Simulation summary

Compound, Space group, System, Method, Remark, Result
BaSnBi₂, Cmcm, -, HSE06, doubtful: it includes the strain energy of another functional's geometry, ΔEf -0.45 eV atom⁻¹
pyrite-type PdN₂, -, "bromine atom occupying a nitrogen lattice site (BrN), substitution level 1/32", r2SCAN, doubtful, ΔE_sub 2.48 eV
CoNi₂Sn₄, R3̄m, -, HSE06, -, "near-Fermi-level density of states (DOS, window half-width ≈ 0.4 eV) 0.360 states/eV per atom"
ordered HfS₁.₂₅Se₀.₇₅, P3m1, "scandium atom occupying a hafnium lattice site (ScHf) (site 2 of 4), substitution level 1/12", r2SCAN+rVV10, -, ΔE_sub 0.44 eV